First-principles data

fcc Fe [Fm-3m] by revPBE (remark: not the ground state) -> density of states at the Fermi level 1.413 states/eV per atom, mean Fermi velocity 3.826 10⁵ m/s, spin polarisation near the Fermi level 21.96 %, largest spin moment on one atom 1.135 μB [measured: ordered moment = 0.7 μB (γ (fcc), for Fe, approximate, metastable γ-Fe at low temperature)]
(112̄0) Cd₂SSe surface [No. 160], 4.2 Å thick film by PBE+D3(BJ) (remark: doubtful: it includes the strain energy of another functional's geometry) -> surface energy 0.51 J/m²
Bi₃SbTe₆ [No. 6], sheet, 2-layer by DFT-LDA -> electron affinity 4.74 eV
trigonal lithium niobate, W atom occupying a Nb lattice site (W_Nb), site fraction 1/8 by GGA-PBE (remark: doubtful) -> net spin moment of the cell 0.333 μB, largest spin moment on one atom 0.174 μB
SnGeBi₄Te₈ [No. 12] by rVV10 -> mean electron effective mass 0.12 electron masses
Ga4Al4P3As5 [Pm], neutral Al vacancy (site 4 of 4), 32-atom cell, from the pure elements by DFT-LDA (remark: doubtful: it includes the strain energy of another functional's geometry) -> formation energy 4.48 eV
(001) C54 titanium disilicide surface, 4.3 Å thick film by GGA-PBE -> density of states within about 0.2 eV of the Fermi level 0.782 states/eV per atom
ZnMg₄O₅ [No. 166], Li atom occupying a Mg lattice site (Li_Mg) (site 2 of 2), site fraction 1/16 by GGA-PBE -> lattice constant a 3.011 Å, lattice constant c 36.95 Å, mean distance from the doped site to its 6 nearest neighbours 2.175 Å, change in volume per atom -0.375 %
GaVTe4 [P2/m], neutral V vacancy, 24-atom cell, from the pure elements by MACE-MPA-0 (machine-learned potential) (remark: doubtful: it includes the strain energy of another functional's geometry) -> formation energy 1.61 eV
(100) PdCs₂I₆ surface [No. 139], 4.6 Å thick film by GGA-PBEsol -> ionization potential 5.62 eV
CoFeNb₈Si₂ [No. 89] by MACE-MPA-0 (machine-learned potential) -> volume 16.2 Å³ per atom
Cu2ZnGeTe4 [I-4], Li substituting for Zn, 1 in 5 by GGA-PBEsol (remark: doubtful) -> substitution energy -0.54 eV
(001) KSbS₂ surface [No. 15], 8.8 Å thick film by r²SCAN -> surface energy 0.17 J/m²
quartz (silica) [No. 154], (0001) surface plane, 10.9 Å thick film by PBE+D3(BJ) -> ionization potential 8.35 eV [measured: SiO2 (amorphous): ionisation energy = 9.4 eV]
NbWS2Te2 [P3m1], Bi substituting for Te (next to 3 Nb), 25% Bi by PBE+D3(BJ) (remark: doubtful) -> density of states within about 0.4 eV of the Fermi level 0.414 states/eV per atom
TiSi₃C₄ [No. 115], Sc atom occupying a Ti lattice site (Sc_Ti), site fraction 1/4 by GGA-PBE (remark: doubtful: it includes the strain energy of another functional's geometry) -> substitution energy 1.21 eV
W3MoSe4Te2S2 [Pm] by PET-OMat-S+D3(BJ) (machine-learned potential) -> formation energy -0.55 eV per atom
ZrTiVN3 [P3m1] by GGA-PBE -> density of states within about 0.4 eV of the Fermi level 0.549 states/eV per atom
ZnCd₂MgSe₄ [No. 82], Al atom occupying a Mg lattice site (Al_Mg), site fraction 1/4 by GGA-PBE -> lattice constant a 6.057 Å, lattice constant c 12.00 Å, mean distance from the doped site to its 4 nearest neighbours 2.466 Å, change in volume per atom 0.421 %
(101) NiRu surface [No. 123], 10.6 Å thick film by GGA-PBEsol (remark: doubtful: it includes the strain energy of another functional's geometry) -> surface energy 2.37 J/m²
Au₂S₃ (auric sulfide) [No. 43], (010) surface plane, 10.8 Å thick film by HSE06@PBE (remark: doubtful: the step to a band edge, which was taken from another method's bands, may not hold here) -> ionization potential 5.77 eV
HfGe2TiO8 [Cmmm] by GGA-PBE -> lattice constant a 6.499 Å, lattice constant b 6.602 Å, lattice constant c 5.977 Å
(010) TaHfSi surface [No. 46], 6.3 Å thick film by GGA-PBE -> density of states within about 0.2 eV of the Fermi level 0.973 states/eV per atom
(110) CsCl-type CuSc surface, 13.8 Å thick film by optB86b-vdW -> work function 3.73 eV
Pt₂Sn₂SbS₇ [No. 6], intermediate pair configuration by GGA-PBE (remark: doubtful: it includes the strain energy of another functional's geometry) -> interaction energy of the pair (negative for attraction) -0.253 eV
Si₃Ge₅ [No. 215] by GFN1-xTB (tight binding) -> Vickers hardness (empirical estimate) 5.678 GPa, longitudinal speed of sound in a polycrystal 5.595 km/s, transverse speed of sound in a polycrystal 3.080 km/s, elastic Debye temperature 357.2 K
Pt₂Sn₂SSe₇ [No. 156], neutral Se self-interstitial (Seᵢ), periodic cell with 36 atoms by PBE+D3(BJ) -> largest shift of a host atom 0.340 Å
PdTa2S3Se3 [Cm], neutral S vacancy (site 3 of 3), 27-atom cell, from the pure elements by DFT-LDA (remark: doubtful: it includes the strain energy of another functional's geometry) -> formation energy 3.06 eV
Ge₃As₄ [No. 215], neutral antisite Ge on the As sublattice (Ge_As), supercell size: 28 atoms, chemical potential limit: Ge-rich by PW91 (remark: doubtful: it includes the strain energy of another functional's geometry) -> formation energy 0.68 eV
Ga₂TeS, sheet by GGA-PBEsol (remark: doubtful) -> ionization potential 5.52 eV
ZnPdTi₂ [No. 123], neutral antisite Pd on the Zn sublattice (Pd_Zn), (001)-oriented, in-plane biaxial strain of +2%, supercell size 32 atoms by GGA-PBE -> density of states within about 0.4 eV of the Fermi level 1.173 states/eV per atom
CdMgGa₂In₂O₈ [No. 8] by GGA-PBEsol -> energy of mixing from InGaCdO4 and InGaMgO4 in the R3m structure 6.113 meV/atom